| Compound | Space group | Case | Method | Remark | Result |
|---|---|---|---|---|---|
| BeF6Pd | R-3, No. 148 | - | GGA-PBE | - | hole eff. mass (directional harmonic avg.) 3.170 mₑ; isotropic shear modulus μ (Hill approximation) 41.45 GPa; Young's modulus (Voigt–Reuss–Hill average) 99.86 GPa; elastic modulus C11 96.89 GPa; elastic modulus C12 10.91 GPa |
| BiS3Sb | Cm, No. 8 | atomically thin sheet, 1 layer | r²SCAN | - | hole eff. mass (directional harmonic avg.) 1.413 mₑ |
| GeO12SnTi4 | C222, No. 21 | - | r²SCAN | doubtful | hole eff. mass (directional harmonic avg.) 2.829 mₑ |
| InGa3AlP4As | Cm | - | GGA-PBEsol | - | hole eff. mass (directional harmonic avg.) 0.210 mₑ; ΔE_mix vs. Cm Ga4AlP4As and Cm In4AlP4As 7.364 meV atom⁻¹ |